Simulation summary

We ran r2SCAN+U+rVV10 on CuMn2Cl6 in C2/m and found that its density ρ is 3.44 g cm⁻³, its ΔE vs. competing phases is 56 meV atom⁻¹ and its D(E_F) is 0.08 per eV per atom.
We ran G0W0 with spin-orbit coupling on CsLiHgS2 in I-4m2 and found that its calculated band gap E_g is 2.7 eV.